First-principles data

anatase TiO2:In,Li (2 In replacing Ti, 2 interstitial Li, 8-formula-unit cell), lowest arrangement found, stress-free, space group P1
functional: r2SCAN+rVV10
remark: not checked against measurements
mean Ti–X distance (X = bonded atom): 1.943 Å
length of the shortest bond to any titanium atom: 1.815 Å
effective coordination number (ECoN) of Ti: 5.5
maximum displacement of titanium atoms from their ideal sites: 0.21 Å
mean In–X distance (X = bonded atom): 2.135 Å
length of the shortest bond to any indium atom: 2.081 Å

anatase TiO2:Al,V (1 Al and 1 V at Ti sites, 16-formula-unit cell), lowest arrangement found, stress-free, space group P1
functional: r2SCAN+rVV10
remark: not checked against measurements
mean Ti–X distance (X = bonded atom): 1.941 Å
effective coordination number (ECoN) of Ti: 5.9
mean V–X distance (X = bonded atom): 1.839 Å
effective coordination number (ECoN) of V: 5.3
mean Al–X distance (X = bonded atom): 1.912 Å
effective coordination number (ECoN) of Al: 5.9